When a C atom (bonded to 2 H, C and Al) of intact adsorbed AlEt3 on clean RuAl(110) (coverage 1.00 per nm²) is calculated with r2SCAN ΔSCF on r2SCAN+rVV10 geometries (remark: its lab check passed, but had no case like this), the C 1s core-level binding energy (CLBE, Fermi-level reference, aligned to one measured peak) is 283.40 eV.
When a C atom (in a molecule with no bond to the surface; bonded to 3 C) of intact adsorbed benzaldehyde on am-SiO2 with a surface concentration of 4.1 Si-CH3 moieties per nm² (coverage 0.69 per nm²) is calculated with PBEsol ΔSCF on r2SCAN+rVV10 geometries (remark: its lab check passed, but had no case like this; one small patch, and a learned potential made the glass; at best metastable, as a reacted form is lower), the C 1s core ionization energy (relative to the vacuum level of the surface with no adsorbate, calibrated using one experimental peak) is 289.77 eV.
We ran PBEsol ΔSCF on r2SCAN+rVV10 geometries on a C atom (in C9H10O3Ru; bonded to O, and to 3 Ru of the surface) of reacted tricarbonyl(2,3-dimethylbutadiene)ruthenium (split into C8H10O2Ru (on Ru) and CO (on Ru)) on pristine Ru(0001) (coverage 0.99 per nm²) (remark: its lab check passed, but had no case like this; other products may be lower) and found that its C 1s core-level binding energy (CLBE, Fermi-level reference, aligned to one measured peak) is 284.99 eV.
We ran PBEsol ΔSCF on r2SCAN+rVV10 geometries on a C atom (in C3H9Si; bonded to 3 H and Si; one of 3 alike) of the adsorbed product of the step O-H* + SiMe3Cl → O-SiMe3* + HCl on hydroxylated α-Al2O3(0001), with 15.3 bridging OH per nm² (coverage 0.73 per nm²) (remark: its lab check passed, but had no case like this; the product may have lower forms) and found that its C 1s core ionization energy (relative to the vacuum level of the surface with no adsorbate, calibrated using one experimental peak) is 288.40 eV.
We ran r2SCAN ΔSCF on r2SCAN+rVV10 geometries on a C atom (bonded to 2 H and 2 C) of intact adsorbed (2,4-dimethylpentadienyl)(ethylcyclopentadienyl)ruthenium on pristine Mo(110) (coverage 0.89 per nm²) (remark: its lab check passed, but had no case like this; partly dissociated, with a bond stretched by over 18%; the hole is probably overscreened in this small cell; a charge-transfer final state, so the main line may lie higher) and found that its C 1s core-level binding energy (CLBE, Fermi-level reference, aligned to one measured peak) is 285.76 eV.
When a C atom (bonded to 2 H, and to 3 Ir of the surface) of intact adsorbed CH2 on Ir(111), with a quarter layer of O in fcc hollows (2×2) (coverage 0.98 per nm²) is calculated with r2SCAN ΔSCF on r2SCAN+rVV10 geometries (remark: partly dissociated, with a bond stretched by over 18%; at best metastable, as a reacted form is lower), the C 1s core-level binding energy (CLBE, Fermi-level reference, aligned to one measured peak) is 284.22 eV.
We ran r2SCAN ΔSCF on r2SCAN+rVV10 geometries on a C atom (in C9H17HfN2O3; bonded to H, 2 C and Hf; C-C 1.42 to 1.52 Å, C-Hf 2.43 Å; one of 2 alike) of the adsorbed product of the step O-Hf(C5H5)(NMe2)2* + O3 → O-Hf(NMe2)2(C5H5O3)* (earlier: HfCp(NMe2)3 binds at O-H and loses NMe2 as HNMe2) on hydroxylated m-HfO2(-111) slab with 2.3 singly coordinated and 2.3 bridge-bonded OH groups per nm² of surface (coverage 0.76 per nm²) (remark: its lab check passed, but had no case like this; the product may have lower forms) and found that its C 1s core ionization energy (relative to the vacuum level of the surface with no adsorbate, calibrated using one experimental peak) is 288.76 eV.
When a C atom (in C5H9O2; bonded to H and 2 C) of reacted acetylacetone (enol) (turned into C5H9O2 (with H from the slab, on Si)) on Si(110), with one H on each top Si atom (coverage 0.80 per nm²) is calculated with PBEsol ΔSCF on r2SCAN+rVV10 geometries (remark: other products may be lower), the C 1s core ionization energy (relative to the vacuum level of the surface with no adsorbate, calibrated using one experimental peak) is 288.77 eV.
We ran r2SCAN ΔSCF on r2SCAN+rVV10 geometries on a C atom (in C5H13O2Si; bonded to 2 H, C and Si) of the adsorbed product of the step N-H* + Si(nPr)(OMe)3 → N-Si(nPr)(OMe)2* + MeOH on β-Si3N4 (0001) with surface densities of 6.0 nm⁻² for NH2 and 6.0 nm⁻² for NH (coverage 0.67 per nm²) (remark: its lab check passed, but had no case like this; the product may have lower forms) and found that its C 1s core ionization energy (relative to the vacuum level of the surface with no adsorbate, calibrated using one experimental peak) is 288.49 eV.